DFT results

TaNb2In [Cmmm] by r2SCAN meta-GGA => electronic DOS at the Fermi energy 0.83 per eV per atom